First-principles data

amorphous Al2O3 with 7.2 OH per nm², reaction O-H* + InMe3 → O-InMe2* + CH4 (first ligand exchange), 1.11 nm² cell
functional: HSE06-D3(BJ)//r2SCAN+rVV10
remark: not checked against measurements; one patch of a glass that a learned potential made
adsorption energy before reaction (negative if bound): -1.29 eV
reaction energy (from the separated reactants to the separated products): -2.32 eV
reaction energy (from the separated reactants to the adsorbed products, before desorption): -2.56 eV
desorption energy of the gaseous product: 0.23 eV

amorphous AlF3, ligand transfer F* + Hacac → acac* + HF, which hands acac to a top Al atom (originally bonded to 5 F), in-plane supercell area: 1.39 nm2
functional: rev-vdW-DF2//r2SCAN+rVV10
remark: not checked against measurements; one site of one small amorphous model
adsorption energy before reaction (negative if bound): -1.93 eV
reaction energy (from the separated reactants to the adsorbed products, before desorption): -0.98 eV
reaction energy (from the separated reactants to the separated products, in the surface's lowest form found): -0.38 eV